First-principles data

[HSE06] monoclinic ZrO2 in P21/c, C on O's site next to Ti on Zr's site, charge -1, spin 1/2, on the O site with 4 Zr at a mean 2.21 Å, about C1 symmetry, nucleus: O with 3 Zr at 2.05 to 2.17 Å, 2.98 Å from the atom with the most spin (remark: this charge is never the stable one): p-orbital spin population in the atom's PAW sphere = 0.016 electrons
[HSE06] alpha-Al2O3 in R-3c, iridium interstitial, charge 0, spin 1/2, about C1 symmetry, nucleus: O with 4 Al at 1.91 to 2.04 Å and 1 Ir at 2.36 Å, 2.36 Å from the atom with the most spin (remark: this charge is never the stable one): p-orbital spin population in the atom's PAW sphere = 0.045 electrons
[HSE06] monoclinic HfO2 in P21/c, Hg on Hf's site, charge -1, spin 1/2, about C1 symmetry, nucleus: O with 3 Hf at 2.13 to 2.20 Å and 1 Hg at 2.36 Å, 2.66 Å from the atom with the most spin: p-orbital spin population in the atom's PAW sphere = 0.077 electrons